Simulation summary

According to ωB97X-D3(BJ), a gas-phase HfCl4 + SiHCl → Hf(SiHCl2)Cl3 insertion intermediate (singlet state, off-pathway, with both old and new bonds present) has a Hf–Cl distance (bond broken in the reaction) of 2.62 Å, a Hf-Cl MBO (bond broken on reaction) of 0.44, a d(Hf–Si) for the bond formed by the reaction of 2.99 Å, a Mayer bond order of the Hf–Si bond formed in the reaction of 0.21, a d(Si–Cl) for the bond formed by the reaction of 2.23 Å and a Mayer bond order of the Si–Cl bond formed in the reaction of 0.83.